Calculated properties

Formula  Symmetry  Theory  Result
Na3Ce2MnSe6  C2/m  r2SCAN+rVV10  number of electrons in occupied 5d states per Ce atom 2.0; number of electrons in occupied 4f states per Ce atom 1.1; cerium 4f band centre (filled states only, Fermi level at zero) -0.71 eV; number of electrons in occupied 3d states per Mn atom 5.3; manganese 3d band centre (filled states only, Fermi level at zero) -3.09 eV; number of electrons in occupied 4p states per Se atom 4.8
La2HfO5  Pnma  r²SCAN  number of electrons in occupied 2p states per O atom 4.8; DOS-weighted average of E − E_VBM over occupied O 2p states -1.51 eV
Fr2PtPo2  Immm  r2SCAN+rVV10  number of electrons in occupied 5d states per Pt atom 9.1; DOS-weighted average of E − E_VBM over occupied Pt 5d states -2.40 eV; number of electrons in occupied 6p states per Po atom 4.6; DOS-weighted average of E − E_VBM over occupied Po 6p states -2.20 eV
Bi2O3  P1, no. 1  r²SCAN  number of electrons in occupied 6s states per Bi atom 1.7; DOS-weighted average of E − E_VBM over occupied Bi 6s states -8.42 eV; number of electrons in occupied 6p states per Bi atom 1.4; DOS-weighted average of E − E_VBM over occupied Bi 6p states -3.54 eV; number of electrons in occupied 2p states per O atom 5.0; DOS-weighted average of E − E_VBM over occupied O 2p states -2.56 eV
Pd5Ga  C2/m  r²SCAN  number of electrons in occupied 4d states per Pd atom 9.3; palladium 4d band centre (filled states only, Fermi level at zero) -2.61 eV; number of electrons in occupied 4s states per Ga atom 1.1; gallium 4s band centre (filled states only, Fermi level at zero) -7.13 eV; number of electrons in occupied 4p states per Ga atom 2.0; gallium 4p band centre (filled states only, Fermi level at zero) -3.85 eV
AgAuNb  P4/nmm, no. 129  r²SCAN  number of electrons in occupied 4d states per Nb atom 4.3; niobium 4d band centre (filled states only, Fermi level at zero) -2.02 eV; number of electrons in occupied 4d states per Ag atom 9.9; silver 4d band centre (filled states only, Fermi level at zero) -4.59 eV; number of electrons in occupied 5d states per Au atom 9.6; gold 5d band centre (filled states only, Fermi level at zero) -4.94 eV
EuGe2Li  Pnma, no. 62  r²SCAN  number of electrons in occupied 4p states per Ge atom 3.0; germanium 4p band centre (filled states only, Fermi level at zero) -2.39 eV
orthorhombic AlCsH4  -  r²SCAN  number of electrons in occupied 5p states per Cs atom 6.0; DOS-weighted average of E − E_VBM over occupied Cs 5p states -6.14 eV; number of electrons in occupied 3p states per Al atom 1.9; DOS-weighted average of E − E_VBM over occupied Al 3p states -0.38 eV; number of electrons in occupied 1s states per H atom 1.3; DOS-weighted average of E − E_VBM over occupied H 1s states -0.87 eV
Ba2IO  Cmce, no. 64  r2SCAN+rVV10  number of electrons in occupied 5p states per Ba atom 5.9; barium 5p band centre (filled states only, Fermi level at zero) -14.27 eV; number of electrons in occupied 2p states per O atom 5.3; oxygen 2p band centre (filled states only, Fermi level at zero) -3.74 eV; number of electrons in occupied 5p states per I atom 5.7; iodine 5p band centre (filled states only, Fermi level at zero) -4.90 eV
AuC2Nb4Zn  P-6m2, no. 187  r²SCAN  number of electrons in occupied 4d states per Nb atom 4.1; niobium 4d band centre (filled states only, Fermi level at zero) -3.01 eV; number of electrons in occupied 5d states per Au atom 9.5; gold 5d band centre (filled states only, Fermi level at zero) -4.77 eV; number of electrons in occupied 3d states per Zn atom 9.9; zinc 3d band centre (filled states only, Fermi level at zero) -6.86 eV
Cu2HgMnSe4  I-42m, no. 121  r²SCAN  number of electrons in occupied 4p states per Se atom 4.8; selenium 4p band centre (filled states only, Fermi level at zero) -2.95 eV
Cl17PW6  C2, no. 5  r2SCAN+U+rVV10  number of electrons in occupied 5d states per W atom 4.5; DOS-weighted average of E − E_VBM over occupied W 5d states -3.47 eV; number of electrons in occupied 3p states per P atom 3.7; DOS-weighted average of E − E_VBM over occupied P 3p states -4.00 eV; number of electrons in occupied 3p states per Cl atom 5.3; DOS-weighted average of E − E_VBM over occupied Cl 3p states -3.29 eV
AlB2Rh5Zr2  P4/mbm, no. 127  r²SCAN  number of electrons in occupied 4d states per Zr atom 2.8; zirconium 4d band centre (filled states only, Fermi level at zero) -3.48 eV; number of electrons in occupied 4d states per Rh atom 8.2; rhodium 4d band centre (filled states only, Fermi level at zero) -3.69 eV; number of electrons in occupied 3p states per Al atom 2.2; aluminum 3p band centre (filled states only, Fermi level at zero) -3.83 eV
BiCu2O6P  Pnma, no. 62  r2SCAN+U  number of electrons in occupied 6s states per Bi atom 1.8; DOS-weighted average of E − E_VBM over occupied Bi 6s states -8.08 eV; number of electrons in occupied 6p states per Bi atom 1.3; DOS-weighted average of E − E_VBM over occupied Bi 6p states -3.47 eV; number of electrons in occupied 3d states per Cu atom 9.2; DOS-weighted average of E − E_VBM over occupied Cu 3d states -3.28 eV
Fe3Si2Zr  C2/m, no. 12  r²SCAN  number of electrons in occupied 4d states per Zr atom 3.2; zirconium 4d band centre (filled states only, Fermi level at zero) -2.56 eV; number of electrons in occupied 3d states per Fe atom 6.8; iron 3d band centre (filled states only, Fermi level at zero) -2.68 eV; number of electrons in occupied 3p states per Si atom 3.1; silicon 3p band centre (filled states only, Fermi level at zero) -3.89 eV
F5KLiRh  C2/c, no. 15  r²SCAN  number of electrons in occupied 3p states per K atom 6.0; DOS-weighted average of E − E_VBM over occupied K 3p states -11.61 eV; number of electrons in occupied 4d states per Rh atom 7.0; DOS-weighted average of E − E_VBM over occupied Rh 4d states -2.01 eV; number of electrons in occupied 2p states per F atom 5.7; DOS-weighted average of E − E_VBM over occupied F 2p states -4.26 eV
C16H11F3O  P-1  r2SCAN+rVV10  number of electrons in occupied 2p states per C atom 2.7; DOS-weighted average of E − E_VBM over occupied C 2p states -4.88 eV; number of electrons in occupied 1s states per H atom 0.7; DOS-weighted average of E − E_VBM over occupied H 1s states -5.51 eV; number of electrons in occupied 2p states per O atom 4.6; DOS-weighted average of E − E_VBM over occupied O 2p states -2.90 eV
GeLiMnNi  F-43m, no. 216  r²SCAN  number of electrons in occupied 3d states per Mn atom 5.7; manganese 3d band centre (filled states only, Fermi level at zero) -2.93 eV; number of electrons in occupied 3d states per Ni atom 8.9; nickel 3d band centre (filled states only, Fermi level at zero) -2.20 eV; number of electrons in occupied 4s states per Ge atom 1.5; germanium 4s band centre (filled states only, Fermi level at zero) -9.43 eV
HfMn2  P6_3/mmc, no. 194  r²SCAN  number of electrons in occupied 5d states per Hf atom 3.2; hafnium 5d band centre (filled states only, Fermi level at zero) -1.85 eV; number of electrons in occupied 3d states per Mn atom 5.7; manganese 3d band centre (filled states only, Fermi level at zero) -2.69 eV
AgSbV  P4/nmm, no. 129  r²SCAN  number of electrons in occupied 3d states per V atom 4.0; vanadium 3d band centre (filled states only, Fermi level at zero) -1.61 eV; number of electrons in occupied 4d states per Ag atom 9.9; silver 4d band centre (filled states only, Fermi level at zero) -4.34 eV; number of electrons in occupied 5s states per Sb atom 1.7; antimony 5s band centre (filled states only, Fermi level at zero) -9.61 eV
Ca2GeRh2  C2/c, no. 15  r²SCAN  number of electrons in occupied 4d states per Rh atom 8.7; rhodium 4d band centre (filled states only, Fermi level at zero) -2.21 eV; number of electrons in occupied 4s states per Ge atom 1.6; germanium 4s band centre (filled states only, Fermi level at zero) -8.92 eV; number of electrons in occupied 4p states per Ge atom 3.1; germanium 4p band centre (filled states only, Fermi level at zero) -3.31 eV
C10H8Cl2N2S2Sn  C2/c, no. 15  r2SCAN+rVV10  number of electrons in occupied 5p states per Sn atom 1.3; DOS-weighted average of E − E_VBM over occupied Sn 5p states -4.02 eV; number of electrons in occupied 2p states per C atom 2.7; DOS-weighted average of E − E_VBM over occupied C 2p states -5.20 eV; number of electrons in occupied 3p states per S atom 4.3; DOS-weighted average of E − E_VBM over occupied S 3p states -2.24 eV
Ac2MnCrO6  Cmmm  r2SCAN+U  number of electrons in occupied 3d states per Mn atom 4.9; manganese 3d band centre (filled states only, Fermi level at zero) -4.54 eV; number of electrons in occupied 3d states per Cr atom 4.1; chromium 3d band centre (filled states only, Fermi level at zero) -3.07 eV; number of electrons in occupied 6d states per Ac atom 1.0; actinium 6d band centre (filled states only, Fermi level at zero) -4.41 eV
CaCu2Ge4La  Amm2, no. 38  r²SCAN  number of electrons in occupied 4s states per Ge atom 1.5; germanium 4s band centre (filled states only, Fermi level at zero) -8.65 eV; number of electrons in occupied 4p states per Ge atom 3.1; germanium 4p band centre (filled states only, Fermi level at zero) -3.05 eV
Al2Au2Ce  P4/nmm, no. 129  r²SCAN  number of electrons in occupied 5d states per Ce atom 2.2; cerium 5d band centre (filled states only, Fermi level at zero) -2.28 eV; number of electrons in occupied 4f states per Ce atom 1.1; cerium 4f band centre (filled states only, Fermi level at zero) -0.45 eV; number of electrons in occupied 5d states per Au atom 9.5; gold 5d band centre (filled states only, Fermi level at zero) -5.43 eV
B2O6Te  P2_1/c, no. 14  r²SCAN  number of electrons in occupied 2p states per B atom 1.0; DOS-weighted average of E − E_VBM over occupied B 2p states -4.22 eV; number of electrons in occupied 5s states per Te atom 0.8; DOS-weighted average of E − E_VBM over occupied Te 5s states -10.32 eV; number of electrons in occupied 5p states per Te atom 1.3; DOS-weighted average of E − E_VBM over occupied Te 5p states -6.10 eV
Fe2MgO6Y  P1, no. 1  r2SCAN+U  number of electrons in occupied 4d states per Y atom 1.2; DOS-weighted average of E − E_VBM over occupied Y 4d states -3.41 eV; number of electrons in occupied 3d states per Fe atom 5.7; DOS-weighted average of E − E_VBM over occupied Fe 3d states -5.77 eV; number of electrons in occupied 2p states per O atom 5.1; DOS-weighted average of E − E_VBM over occupied O 2p states -2.82 eV
Pt2Se3Sn  P-3m1, no. 164  r²SCAN  number of electrons in occupied 4p states per Se atom 4.3; selenium 4p band centre (filled states only, Fermi level at zero) -4.37 eV
NbV5W6  Immm  r²SCAN  number of electrons in occupied 4d states per Nb atom 4.4; niobium 4d band centre (filled states only, Fermi level at zero) -2.35 eV; number of electrons in occupied 3d states per V atom 3.9; vanadium 3d band centre (filled states only, Fermi level at zero) -1.58 eV; number of electrons in occupied 5d states per W atom 5.0; tungsten 5d band centre (filled states only, Fermi level at zero) -2.15 eV
CaInTe2  P4/mmm  r2SCAN+rVV10  number of electrons in occupied 5s states per In atom 1.5; indium 5s band centre (filled states only, Fermi level at zero) -4.70 eV; number of electrons in occupied 5p states per In atom 1.6; number of electrons in occupied 5s states per Te atom 1.8; tellurium 5s band centre (filled states only, Fermi level at zero) -11.28 eV; number of electrons in occupied 5p states per Te atom 4.8
Cu3InLa2Sn4  P-4m2, no. 115  r²SCAN  number of electrons in occupied 5p states per Sn atom 3.0; tin 5p band centre (filled states only, Fermi level at zero) -3.23 eV
CeCs2Se6U  Fm-3m, no. 225  r2SCAN+rVV10  number of electrons in occupied 5f states per U atom 2.8; DOS-weighted average of E − E_VBM over occupied U 5f states -1.61 eV; number of electrons in occupied 4p states per Se atom 4.4; DOS-weighted average of E − E_VBM over occupied Se 4p states -2.02 eV